Computed values

## PSe (P21/c)
r²SCAN+rVV10 results
mean on-site interatomic force constant (IFC) for P: 187 N/m
mean on-site interatomic force constant (IFC) for Se: 130 N/m

## TlCoPaS3 (Cmcm), calculated at 300 K
DFT (r2SCAN) results
median vg of heat-carrying phonons along the direction of lowest κ: 1.3 km s⁻¹
τ_median of heat carriers along the axis of smallest κ: 21 ps